DFT results

a Na$_{2}$CdCl$_{4}$(010) slab (space group Pbam) (5.9 Å thick film) was studied in GGA-PBEsol, where its surface energy per unit area equals 0.2 J m-2. Within GGA-PBE, an InAlPAs(11-20) slab (space group R3m) (10.3 Å thick film) is found to have a surface energy per unit area of 0.5 J m-2.